{"compound": "CaGe", "space_group": "Cmcm, #63", "system": "spin-orbit: if heavy", "method": "phonons alone in r²SCAN, at 300 K", "phonon-limited resistivity at 300 K in r2SCAN, with any correction for spin-orbit coupling [μΩ cm]": 35.96, "mean free path of electrons at 300 K in r2SCAN, with any correction for spin-orbit coupling [nm]": 9.4}
{"compound": "AsB3Se2", "space_group": "P-3m1, #164", "method": "r²SCAN+rVV10", "calculated band gap [eV]": 0.51}